* La1 Si4 Ti2 (I4/mmm): DFT-PBEsol ΔEf -0.60 eV/atom
* Al1 La3 Mg2 Y3 Zn3 (Imm2): DFT-HSE06 ΔEf -0.29 eV/atom
* Pb1 Sn4 Te5 (R3̄m): DFT-PBEsol ΔEf -0.31 eV/atom
* In2 N1 Zr2 (R3̄m): DFT-PBEsol ΔEf -0.95 eV/atom